{"compound": "InAlMo2O8", "space_group": "P-3m1", "method": "r2SCAN", "remark": "doubtful", "conduction-band effective mass [m_0]": 2.33}
{"compound": "Co3Al2Ge2", "space_group": "Immm", "system": "-0.5% biaxial strain in the (100) plane", "method": "CHGNet 0.3.0 (machine-learned potential)", "elastic strain energy [meV atom⁻¹]": 0.371, "mean in-plane normal stress in the tension-positive convention [GPa]": -0.950}
{"compound": "MgY4Se7", "space_group": "Cm", "method": "MACE-MPA-0 (machine-learned potential)", "remark": "without LO-TO splitting", "highest Γ-point phonon frequency [cm-1]": 227}
{"compound": "ZrTa2TiB4", "space_group": "Pmm2", "method": "TPSS", "cell volume per atom [Å^3/atom]": 11.6}
{"compound": "TaZr3Ga2", "space_group": "Fmm2", "method": "MACE-MPA-0 (machine-learned potential)", "cell volume per atom [Å^3/atom]": 19.3}
{"compound": "NiTe2", "space_group": "Pnnm", "method": "BEEF-vdW", "remark": "without LO-TO splitting", "highest Γ-point phonon frequency [cm-1]": 182}
{"compound": "HfVP", "space_group": "P-62m", "method": "PBEsol", "lowest optical phonon frequency at Γ (imaginary shown as negative) [cm-1]": 108.8}
{"compound": "Cd4SeTe3", "space_group": "Pm", "method": "r2SCAN", "lowest optical phonon frequency at Γ (imaginary shown as negative) [cm-1]": 28.34}
{"compound": "Zn2GaPN4", "space_group": "I-4", "method": "PBEsol", "conduction-band effective mass [m_0]": 0.30}
{"compound": "GeSi3", "space_group": "P-4m2", "lab value": "Si0.75Ge0.25 (alloy, amorphous): thermal conductivity = 0.76 W/(m K) (298 K, cross-plane, sputtered film), thermal conductivity = 0.76 W/(m K) (film, differential 3-omega), thermal conductivity = 0.76 W/(m K) (298 K, sputtered film, out-of-plane)", "method": "PET-MAD-S 1.6 (machine-learned potential)", "mean κ_lat (T = 300 K) [W/(m K)]": 84.39, "phonon thermal conductivity κph in the plane normal to c at room temperature [W/(m K)]": 90.51, "c-axis phonon thermal conductivity κph at room temperature [W/(m K)]": 72.15, "κl,avg (300 K, no isotope scattering) [W/(m K)]": 94.27}
{"compound": "BaAu2GaGe", "space_group": "I-4m2", "system": "biaxially strained by -2.25% in the (110) plane, cell otherwise fixed", "method": "rev-vdW-DF2", "DOS within ~0.2 eV of EF [states/eV per atom]": 0.456, "elastic strain energy [meV atom⁻¹]": 11.12, "mean in-plane normal stress in the tension-positive convention [GPa]": -3.559}
{"compound": "patronite VS4", "space_group": "C2/c", "lab value": "band gap = 1.0 eV (approximate)", "method": "HSE06+D3(BJ)", "calculated smallest direct gap [eV]": 1.617}
{"compound": "Y3Ge2", "space_group": "R-3m", "method": "BEEF-vdW", "lowest optical phonon frequency at Γ (imaginary shown as negative) [cm-1]": 65.82}
{"compound": "Cu2HgBr2I2", "space_group": "P1", "method": "PET-OMat-S (machine-learned potential)", "ΔEf [eV per atom]": -0.41}
{"compound": "Ag3TiF7", "space_group": "R3m", "method": "evGW@r²SCAN", "calculated band-gap energy [eV]": 4.68}
{"compound": "ScBiS3", "space_group": "R3c", "system": "-0.8% [1-100] uniaxial strain", "method": "HSE06", "remark": "without LO-TO splitting", "highest Γ-point phonon frequency [cm-1]": 344}
{"compound": "VNIBr3", "space_group": "P-1", "method": "r²SCAN+D3(BJ)", "remark": "doubtful: it relaxed to a cell whose proportions differ from the given one's by over 8%", "bulk modulus K [GPa]": 14}
{"compound": "Cu2CdCl4", "space_group": "P-42m", "system": "on the lattice of Cu2ZnCl4", "method": "r2SCAN", "remark": "doubtful", "total (electronic + ionic) dielectric constant": 7.7}
{"compound": "Cd5S3Te2", "space_group": "I-4m2", "system": "under uniaxial strain of -2.25% in the [001] direction, other dimensions fixed", "method": "r2SCAN", "lowest optical phonon frequency at Γ (imaginary shown as negative) [cm-1]": 26.04}
{"compound": "W2CuAl5", "space_group": "P4/mmm", "method": "LDA", "ΔEf [eV per atom]": -0.16}
{"compound": "CaMg2Ag3", "space_group": "P4/mmm", "method": "HSE06", "remark": "without LO-TO splitting", "highest Γ-point phonon frequency [cm-1]": 207}
{"compound": "In2AlAs2Sb", "space_group": "I-4m2", "system": "at 3 GPa", "method": "r2SCAN", "cell volume per atom [Å^3/atom]": 27.2}
{"compound": "Mg2Y2Cu2As3P", "space_group": "Cm", "method": "r2SCAN", "lowest optical phonon frequency at Γ (imaginary shown as negative) [cm-1]": 54.64}
{"compound": "HgZnSe2", "space_group": "Pmc21", "method": "PET-OMat-S (machine-learned potential)", "bulk modulus K [GPa]": 48}
{"compound": "MgBeSn2P2As2", "space_group": "P1", "system": "biaxially strained by +3% in the (001) plane, cell otherwise fixed", "method": "TASK", "calculated smallest direct gap [eV]": 1.433}
{"compound": "Cs2K2Cd4AsP3", "space_group": "Cm", "method": "r2SCAN", "calculated smallest direct gap [eV]": 0.537}
{"compound": "ZrTi3Se8", "space_group": "Cm", "method": "GFN1-xTB (tight binding)", "Debye temperature from elastic constants [K]": 228.4}
{"compound": "CaReF6", "space_group": "R-3", "system": "-1% biaxial strain parallel to (11-20)", "method": "PBEsol", "total magnetic moment per atom [μB/atom]": 0.38}
{"compound": "hexagonal CdSe", "lab value": "band gap = 1.74 eV (hexagonal)", "method": "LDA", "calculated band-gap energy [eV]": 0.33}
{"compound": "Fr2CdH4", "space_group": "I4/mmm", "method": "SOGGA", "remark": "without LO-TO splitting", "highest Γ-point phonon frequency [cm-1]": 1093}
{"compound": "NaAg2AlCl6", "space_group": "R3", "method": "PBEsol", "lowest optical phonon frequency at Γ (imaginary shown as negative) [cm-1]": 36.59, "relative permittivity εr (electronic contribution, averaged over directions)": 3.614, "long-wavelength index of refraction (isotropic average)": 1.901, "double refraction (ne − no)": -0.055}
{"compound": "TiSiSb", "space_group": "P4/nmm", "method": "mBEEF", "cell volume per atom [Å^3/atom]": 17.5}